Crystal  System  Functional  Remark  Result
interstitial O2 in low-density a-InGaZnO4 (5.53 g/cm³)  void-adjacent site whose q = 0 configuration is triplet O2 bound end-on to Zn, O–Zn = 2.28 Å, distal O not metal-bound  hybrid DFT (HSE06)  a learned potential made the glass; not checked against measurements, and a related check on crystals missed; one site in one model  effective correlation energy U 0.66 eV
O interstitial in amorphous In-Ga-O (In:Ga = 1:5)  site geometry at q = 0: peroxide, O(1)–Ga 2.00, 2.02 Å, O(2)–Ga 1.86 Å, O(2)–In 2.52 Å  DFT (r2SCAN)  a learned potential made the glass; not checked against measurements, and a related check on crystals missed; a single hole may be bound too weakly; one site in one model  effective correlation energy U -0.50 eV
(O2)_i in amorphous In–Ga–Zn–O (In:Ga:Zn = 10:1:1)  next to a cavity, relaxed structure at charge 0: triplet O2 bound to Zn through one O at 2.49 Å, second O not metal-bound  DD-PBE0  a learned potential made the glass; not checked against measurements, and a related check on crystals missed; one site in one model; includes a lasting rearrangement of the glass  effective correlation energy U -0.70 eV
an interstitial O2 molecule in amorphous In-Zn oxide (In:Zn = 1:1)  at a site beside a void where it rests at charge 0 as a triplet O2 molecule, with O bonded to no metal, and O bonded to no metal  DFT (r2SCAN)  a learned potential made the glass; not checked against measurements, and a related check on crystals missed; one site in one model; in a larger cell the conduction band may take its electrons  effective correlation energy U 1.90 eV
oxygen vacancy near the a-Al2O3/a-SiO2 interface  d = 4.1 Å from interface 2 into a-Al2O3, local coordination 3 × Al  TASK  one site in one model; includes a wider rearrangement of the stack; the carrier is trapped on other atoms nearby; not converged with the cell's size; an unsure charge correction; a lower structure may be missing; the same calculation in HSE06 missed its lab check  effective correlation energy U (charge +1) 1.03 eV
oxygen vacancy near the a-Al2O3/a-InGa3Zn2O8 interface  d = 5.2 Å from interface 1 into a-Al2O3, local coordination 4 × Al  DFT (r2SCAN)  one site in one model; a lower structure may be missing; the same calculation in HSE06 missed its lab check  effective correlation energy U (charge +1) 0.11 eV
interstitial O in amorphous In-Ga-Zn oxide (In:Ga:Zn = 5:1:6)  at a site where it rests at charge 0 as a peroxide ion, with O bonded to Zn at 2.05 Å, Zn at 2.16 Å, In at 2.22 Å, and O bonded to Zn at 1.94 Å, Zn at 2.24 Å, In at 2.32 Å, Zn at 2.46 Å  hybrid DFT (HSE06)  a learned potential made the glass; not checked against measurements, and a related check on crystals missed; a single hole may be bound too weakly; one site in one model  effective correlation energy U -1.00 eV
interstitial H near the interface between nitrided SiO2 and the polar faces of 4H-SiC  1.0 Å into the amorphous SiO2 from interface 2, the C face, (000-1), of 4H-SiC against nitrided SiO2, bonded to 1 O at charge +1, bonded to 1 O at charge -1  DFT (r2SCAN)  one site in one model; the H stays a proton, with its electrons on the stack's own atoms; the same calculation in HSE06 missed its lab check  effective correlation energy U (charge 0) 0.83 eV
O interstitial in amorphous In-Zn-O (In:Zn = 5:1)  site optimized at q = 0 to a peroxide unit, with In neighbors 2.16 and 2.24 Å from one O and 2.16 and 2.28 Å from the other  DFT (r2SCAN)  a learned potential made the glass; not checked against measurements, and a related check on crystals missed; a single hole may be bound too weakly; one site in one model; includes a lasting rearrangement of the glass  effective correlation energy U -0.42 eV
N on O's site in amorphous In-Ga oxide (In:Ga = 1:1)  at an O site originally bonded to Ga at 1.81 Å, In at 2.05 Å, In at 2.21 Å  DFT (r2SCAN)  a learned potential made the glass; not checked against measurements, and a related check on crystals missed; a single hole may be bound too weakly; one site in one model  effective correlation energy U 0.01 eV
H_i near the m-HfO2(001)/a-SiO2 interface  3.4 Å from interface 2 in a-SiO2, bonded to 1 O for q = +1 and to 1 Si for q = -1  TASK  one site in one model; its depth differs with its charge; the same calculation in HSE06 missed its lab check  effective correlation energy U (charge 0) -3.03 eV
amorphous indium zinc oxide (1:3 In:Zn) with one O replaced by N  at an O site with original bond lengths of 1.95, 2.00 and 2.03 Å (Zn–O) and 2.05 Å (In–O)  DFT (r2SCAN)  a learned potential made the glass; not checked against measurements, and a related check on crystals missed; a single hole may be bound too weakly; one site in one model  effective correlation energy U 0.17 eV
an interstitial O2 molecule in amorphous In-Ga-Zn oxide (In:Ga:Zn = 2:3:1)  at a site beside a void where it rests at charge 0 as a triplet O2 molecule, with O bonded to In at 2.56 Å, and O bonded to no metal  HSE06 (relaxed in HSE06)  a learned potential made the glass; not checked against measurements, and a related check on crystals missed; one site in one model  effective correlation energy U -0.23 eV
an interstitial O2 molecule in amorphous In-Ga-Zn oxide (In:Ga:Zn = 4:2:3)  mean over sites beside voids  HISS  a learned potential made the glass; not checked against measurements, and a related check on crystals missed  effective correlation energy U 0.67 eV
(O2)_i in amorphous In–Ga–Zn–O (In:Ga:Zn = 1:2:1)  mean of void-adjacent sites  hybrid DFT (HSE06)  a learned potential made the glass; not checked against measurements, and a related check on crystals missed  effective correlation energy U 0.31 eV
a Si dangling bond (backed by two Si and one O) near the interface of HfO2/nitrided SiO2 on Si(001)  0.4 Å into the Si from interface 1, the upper (001) face of Si against SiO2  hybrid DFT (HSE06)  one site in one model; this method failed its lab check  effective correlation energy U (charge 0) 0.82 eV
interstitial hydrogen near the SiO2/Si(110) heterointerface  1.5 Å into Si, measured from interface 1, 2 Si bonds (q = +1), 1 Si bonds (q = -1)  HISS  one site in one model; its depth differs with its charge; the same calculation in HSE06 missed its lab check  effective correlation energy U (charge 0) -0.46 eV
an In dangling bond (backed by two P and one O) near the interface of Al2O3 on In-terminated InP(001)  0.4 Å into the InP from interface 1, the upper cation-terminated (001) face of InP against Al2O3  hybrid DFT (HSE06)  one site in one model; includes a wider rearrangement of the stack; this method failed its lab check on Si and SiC  effective correlation energy U (charge 0) 0.12 eV
O interstitial in amorphous In-Ga-O (In:Ga = 2:1)  at a site where it rests at charge 0 as a peroxide ion, with O bonded to In at 2.18 Å, In at 2.23 Å, In at 2.26 Å, and O bonded to In at 2.17 Å, In at 2.43 Å, In at 2.56 Å  DFT (r2SCAN)  a learned potential made the glass; not checked against measurements, and a related check on crystals missed; a single hole may be bound too weakly; one site in one model  effective correlation energy U -0.57 eV
one N atom replacing one O atom in amorphous In-Ga-Zn oxide (In:Ga:Zn atomic ratio 3:2:1)  at an O site originally bonded to Ga at 1.88 Å, Zn at 2.15 Å, In at 2.17 Å, Ga at 2.25 Å  hybrid DFT (HSE06)  a learned potential made the glass; not checked against measurements, and a related check on crystals missed; a single hole may be bound too weakly; one site in one model  effective correlation energy U 0.10 eV
one N atom replacing one O atom in amorphous In-Ga-Zn oxide (In:Ga:Zn atomic ratio 2:1:3)  per-site values, averaged  HSE06 (relaxed in HSE06)  a learned potential made the glass; not checked against measurements, and a related check on crystals missed  effective correlation energy U -0.06 eV
interstitial hydrogen near the Si3N4/Si(001) heterointerface  1.3 Å from interface 2 in a-Si3N4, bonded to 1 N for q = +1 and to 1 Si for q = -1  TASK  one site in one model; a lower state of another sort isn't counted; the defect moves or rebonds away from this site; its depth differs with its charge; the same calculation in HSE06 missed its lab check  effective correlation energy U (charge 0) -2.59 eV
(O2)_i in amorphous In–Ga–Zn–O (In:Ga:Zn = 4:1:1)  mean of void-adjacent sites  DD-PBE0  a learned potential made the glass; not checked against measurements, and a related check on crystals missed  effective correlation energy U 0.22 eV
interstitial hydrogen near the interface between amorphous HfO2 and the underlying amorphous Al2O3  1.4 Å from interface 2 in a-Al2O3, bonded to 1 O for q = +1 and to 2 Hf for q = -1  TASK  one site in one model; the H stays a proton, with its electrons on the stack's own atoms; not converged with the cell's size; its depth differs with its charge; the same calculation in HSE06 missed its lab check  effective correlation energy U (charge 0) -3.17 eV